{"formula": "KHS", "sg": "P21/m", "case": "biaxially strained by -2.4% in the (001) plane", "xc": "PBEsol", "mean atomic volume [Å³ per atom]": 21.5}